Computed values

At the DD-PBE0 on HSE06 geometries level, C on O's site next to Sr on Hf's site in monoclinic HfO2 [P21/c] (charge -1, spin 1/2, on the O site with 3 Hf at a mean 2.08 Å, about C1 symmetry, nucleus: Sr with 6 O at 2.27 to 2.48 Å, part of the defect, 2.86 Å from the atom with the most spin) (remark: the isotropic part lacks core polarization) shows an isotropic hyperfine interaction constant A_iso for ⁸⁷Sr of 1.82 MHz and a ⁸⁷Sr anisotropic hyperfine coupling b (A∥ = a + 2b) of -0.27 MHz.
At the r2SCAN on HSE06 geometries level, a Ta–Sr defect pair (Ta(Hf)–Sr(Hf)) in ordered Hf0.5Zr0.5O2 [Pc, No. 7] (polar orthorhombic phase, Hf and Zr in alternate (001) planes, charge -2, spin 1/2, about C1 symmetry, nucleus: Sr with 8 O at 2.26 to 3.08 Å, part of the defect, 3.52 Å from the atom with the most spin) (remark: the isotropic part lacks core polarization) shows an isotropic hyperfine interaction constant A_iso for ⁸⁷Sr of 0.36 MHz and a ⁸⁷Sr anisotropic hyperfine coupling b (A∥ = a + 2b) of -0.03 MHz.